Calculated properties

Calculations on NbW4Mo (C2/m) (at 6 GPa) with r2SCAN meta-GGA yield a volume of 15.8 Å^3/atom.
Calculations on BaCaZn2Sn2 (P-3m1) with DFT-LDA yield an electronic density of states near the Fermi level (within about 0.2 eV) of 0.210 states/eV per atom.
With PET-OMat-S (machine-learned potential), we obtain for NiCuIn (F-43m) a GH of 13.97 GPa, a modulus of elasticity (Hill average) of 39.93 GPa, a second-order elastic constant C11 of 113.1 GPa, a second-order elastic constant C12 of 84.87 GPa, a second-order elastic constant C44 of 13.86 GPa and a ν (Hill average) of 0.429.
With MACE-MPA-0 (machine-learned potential), we obtain for LaAgAlIn (#216) a volume of 23.2 Å^3/atom.